Computed values

wurtzite gallium mononitride, Be<sub>Ga</sub>–In<sub>Ga</sub> pair, charge 0, spin 1/2, about C1 symmetry, nucleus: Be with 3 N at 1.68 to 1.72 Å, part of the defect, 2.67 Å from the atom with the most spin by DD-PBE0 on HSE06 geometries => A<sub>iso</sub>(⁹Be) 0.99 MHz, dipolar hyperfine coupling constant T of ⁹Be (A∥ = a<sub>iso</sub> + 2T) -0.50 MHz, C<sub>Q</sub>(⁹Be) 2.11 MHz, spin density integrated over the atom's Voronoi cell 0.005 electrons